Simulation summary

r²SCAN+rVV10 predicts that Al(110) (Fm-3m) on AgTcO4(112) (I41/a) has a minimum distance across the interface d_min of 1.74 angstrom and an interface dipole Δ of -1.40 eV.
r²SCAN+rVV10 predicts that AlInN2(100) (Pmc21) [wurtzite (11-20)] on CdS(110) (F-43m) has a work of interfacial separation of 1.16 J/m², a minimum distance across the interface d_min of 2.21 angstrom and an interface dipole Δ of -0.34 eV.
r²SCAN+rVV10 with HSE06 band edges predicts that CuAlTe2(110) (I-42d)/RbCaF3(110) (Pm-3m) has a valence-band edge of CuAlTe2 above that of RbCaF3 of 5.50 eV and a conduction-band edge of CuAlTe2 above that of RbCaF3 of -1.11 eV.
a dielectric-dependent hybrid + SOC predicts that β-AlIn0.5Ga0.5O3/β-In0.25Ga1.75O3 on β-Ga2O3(010) (remark: this method failed a lab check: barrier for holes) has a valence-band edge of β-AlIn0.5Ga0.5O3 above that of β-In0.25Ga1.75O3 of -0.031 eV.
r²SCAN+rVV10 with HSE06 band edges predicts that Pnma Ca2GeO4(100) on Pnma SrGd2O4(001) (remark: 4f levels left out) has a valence-band edge of Ca2GeO4 above that of SrGd2O4 of -0.81 eV and a conduction-band edge of Ca2GeO4 above that of SrGd2O4 of -0.45 eV.
r²SCAN+rVV10 predicts that HoHg(110) (Pm-3m) on SiC(110) (F-43m) (remark: this method failed a lab check: work of separation) has a work of interfacial separation of 2.85 J/m².
HSE06 + SOC gives the AlxGa1−xAs (x = 0.375)–Al0.5625Ga0.4375As0.6875P0.3125 heterointerface grown on GaAs(001) a conduction-band edge of Al0.5625Ga0.4375As0.6875P0.3125 above that of Al0.375Ga0.625As of -0.133 eV, a valence-band edge of Al0.375Ga0.625As above that of Al0.5625Ga0.4375As0.6875P0.3125 of 0.211 eV, a calculated band gap of Al0.375Ga0.625As of 1.812 eV and a calculated band gap of Al0.5625Ga0.4375As0.6875P0.3125 of 1.890 eV.
r²SCAN+rVV10 gives BaTiO3(010) (Amm2) on PbZrO3(001) (Pbam) a work of interfacial separation of 1.18 J/m², a minimum distance across the interface d_min of 2.09 angstrom and an interface dipole Δ of -0.81 eV.
r²SCAN+rVV10 with HSE06 band edges predicts that PdS2(001) (Pbca)/TlBr(100) (Pm-3m) has a valence-band edge of PdS2 above that of TlBr of -0.23 eV and a conduction-band edge of PdS2 above that of TlBr of -1.17 eV.
r²SCAN+rVV10 gives the Cd(0001)–ML GaSe interface an ideal work of separation (unrelaxed) of 0.338 J/m², an out-of-plane spacing between the 2D layer and the electrode of 3.416 angstrom, a work function Φ of the contact of 3.884 eV and a change in E_vac after adding the 2D layer of -0.044 eV.
r²SCAN+rVV10 predicts that Ga2AsP(112) (P-4m2) [zincblende (110)] on NbRuSb(110) (F-43m) has a work of interfacial separation of 1.81 J/m², a minimum distance across the interface d_min of 2.48 angstrom and an interface dipole Δ of 0.77 eV.
r²SCAN with HSE06 band edges predicts that GaAs(110) contacted by Ni3Si (remark: this method failed its lab check) has an electron barrier height of 0.55 eV and a hole barrier height of 0.67 eV.
DFT (r2SCAN) predicts that a Co3Nb gate electrode on a-ZrO2 (remark: a learned potential made the glass; this method failed a lab check: effective work function on HfO₂) has an effective work function (EWF) of 4.232 eV.
r²SCAN+rVV10 gives NdZn(110) (Pm-3m) on InP(110) (F-43m) a minimum distance across the interface d_min of 2.72 angstrom and an interface dipole Δ of -0.87 eV.
r²SCAN+rVV10 predicts that Ag2BaGeS4(100) (I-42m) on La2O3(0001) (P-3m1) has a work of interfacial separation of 0.67 J/m², a minimum distance across the interface d_min of 2.28 angstrom and an interface dipole Δ of 0.90 eV.
r²SCAN+rVV10 predicts that Fm-3m BaS(100) on Fm-3m LiF(100) has a work of interfacial separation of 0.36 J/m², a minimum distance across the interface d_min of 2.56 angstrom and an interface dipole Δ of 0.21 eV.
r²SCAN+rVV10 with HSE06 band edges predicts that P4/nmm ZrSiSe(001) on Pnma Ca2Si(100) (remark: this method failed a lab check: a barrier's change between two metals on one substrate) has an electron barrier height of 0.83 eV and a hole barrier height of -0.16 eV.
HSE06 + SOC predicts that the InAs–InxGa1−xSb (x = 0.0625) heterointerface grown on InAs(001) has a conduction-band edge of In0.0625Ga0.9375Sb above that of InAs of 0.842 eV, a valence-band edge of InAs above that of In0.0625Ga0.9375Sb of -0.626 eV, a calculated band gap of InAs of 0.300 eV and a calculated band gap of In0.0625Ga0.9375Sb of 0.516 eV.
DFT (r2SCAN) gives a crystalline Ti gate electrode on a-Al2O3, with 2 O/nm² at the interface (remark: a learned potential made the glass; this method failed its lab check) an effective work function (EWF) of 3.683 eV.
r²SCAN+rVV10 gives BP(111)B (F-43m) on CaF2(111) (Fm-3m) a work of interfacial separation of 0.39 J/m², a minimum distance across the interface d_min of 1.49 angstrom and an interface dipole Δ of 2.04 eV.
r²SCAN+rVV10 with HSE06 band edges gives the CoSi(110) (P213)/RbErS2(10-14) (R-3m) contact (remark: this method failed a lab check: a barrier's change between two metals on one substrate; 4f levels left out) an electron barrier height of 1.25 eV and a hole barrier height of 1.91 eV.
r²SCAN with hybrid band edges gives amorphous ErYO3 on GaN (remark: a learned potential made the glass; 4f levels left out) a hole barrier height of 1.02 eV.
r²SCAN+rVV10 gives Ti3Se4(10-10) (P63/m) on Si2N2O(110) (Cmc21) a minimum distance across the interface d_min of 1.93 angstrom and an interface dipole Δ of -1.34 eV.
r²SCAN+rVV10 predicts that the Pt(111)–LaGaO3(120) interface has a vertical distance across the interface of 1.90 angstrom.
r²SCAN+rVV10 gives BaAu2O4(110) (I41/a) on AlAs(110) (F-43m) a work of interfacial separation of 2.54 J/m², a minimum distance across the interface d_min of 1.72 angstrom and an interface dipole Δ of 0.11 eV.
r²SCAN+rVV10 gives NbP(101) (I41md) on HfO2(111) (Fm-3m) (remark: this method failed a lab check: work of separation) a work of interfacial separation of 1.30 J/m².
r²SCAN+rVV10 gives SrZrO3(101) (Pnma) on Pd(100) (Fm-3m) (remark: it rests on a soft mode; an idealized interface; this method failed its lab check) an inverse interfacial capacitance density including ionic relaxation of -0.2 m²/F and a relaxed-ion EOT penalty of -0.1 angstrom.
r²SCAN+rVV10 with HSE06 band edges gives P4/mmm MnPd(110) on P-4m2 HgCdTe2(100) [zincblende (110)] (remark: this method failed a lab check: a barrier's change between two metals on one substrate) an electron barrier height of -0.37 eV and a hole barrier height of 0.81 eV.
r²SCAN+rVV10 with HSE06 band edges predicts that a PtSeS/WSTe heterobilayer (remark: unreliable, as it has next to no gap) has a conduction-band edge of PtSeS above that of WSTe of -1.151 eV.
r²SCAN+rVV10 with HSE06 band edges predicts that Sr2NI(10-11) (R-3m)/Se(10-10) (P3121) has a valence-band edge of Sr2NI above that of Se of 0.23 eV and a conduction-band edge of Sr2NI above that of Se of 1.45 eV.
r²SCAN+rVV10 with HSE06 band edges predicts that HfO2(100) (P42/nmc)/SrSb2O6(10-12) (P-31m) has a valence-band edge of HfO2 above that of SrSb2O6 of 0.83 eV and a conduction-band edge of HfO2 above that of SrSb2O6 of 2.28 eV.
r²SCAN+rVV10 predicts that LaGa2(10-11) (P6/mmm) on SiB3(010) (Imma) (remark: this method failed a lab check: work of separation) has a work of interfacial separation of 2.19 J/m².